Computed values

Q: What does DFT (r2SCAN) give for the (11-20) facet of MnSb (space group #194) (4.0 Å film)?
A: The magnetic moment is 1.7 μB/atom.

Task: estimate the HSE06@PBE result for the (110) surface of zinc-blende InP (space group F-43m) (8.4 Å film).
Answer: calculated band gap 1.8 eV
Measurements on bulk InP (sphalerite, F-43m) find a band gap of 1.35 eV (at Γ).

Q: What does DFT (PBEsol) give for the point defect Zn_Co in CoCuAl (space group #216) (1 in 8) (remark: doubtful)?
A: The spin polarisation near the Fermi level is -29.57 %, the net spin moment of the cell is 2.984 μB and the largest spin moment on one atom is 0.508 μB.

Task: estimate the DFT (r2SCAN) result for the (100) surface of In5P2Sb3 (space group Imm2) (4.4 Å film).
Answer: surface energy 0.4 J/m2

Task: estimate the MACE-MPA-0 (machine-learned potential) result for the point defect Mg_Ga in ordered Ga0.25Al0.75As (space group #1) (1 in 4).
Answer: substitution energy 0.1 eV

Q: What does DFT (LDA) give for MnW3Co2Ni2 (space group #42)?
A: The calculated band gap is 0.0 eV.

Task: estimate the PET-OMat-S (machine-learned potential) result for Os3RuP8 (space group #12).
Answer: volume 15 Å³/atom

Task: estimate the DFT (LDA) result for the neutral point defect Cs_i in Cs2PbO3 (space group #63) (36-atom cell).
Answer: calculated widest gap near the Fermi level 1.515 eV and calculated gap between filled and empty levels 0.000 eV

Q: What does revPBE give for Ge substituting for Ga in LiPdGa2 (space group Fm-3m) (1 in 16) (remark: doubtful: it includes the strain energy of another functional's geometry)?
A: The substitution energy is 0.4 eV.

Q: What does MS2 give for orthorhombic SiP (remark: doubtful: it includes the strain energy of another functional's geometry)?
A: The formation energy is -0.2 eV/atom.
When it is measured, the formation enthalpy is -61.9 kJ/mol, or -0.321 eV/atom (298 K).

Task: estimate the DFT (PBEsol) result for VCrAs2 (space group Pmc21).
Answer: volume 14 Å³/atom

Task: estimate the DFT (r2SCAN) result for the (110) facet of TiTaSi4 (space group #22) (4.1 Å film).
Answer: surface energy 2.3 J/m2

Q: What does DFT (PBEsol) give for Y2BiO2 (space group I4/mmm) (remark: doubtful)?
A: The density of states within about 0.2 eV of the Fermi level is 0.118 states/eV per atom.

Task: estimate the DFT (PBEsol) result for the (010) surface of CoPtNi (space group Imm2) (7.2 Å film).
Answer: work function 5.0 eV

Task: estimate the DFT (r2SCAN) result for the (110) facet of TiVGe4 (space group #22) (8.5 Å film).
Answer: calculated band gap 0.0 eV

Q: What does DFT (PBEsol) give for a (10-10) film of CsY (about 8 Å thick)?
A: The density of states within about 0.2 eV of the Fermi level is 1.761 states/eV per atom.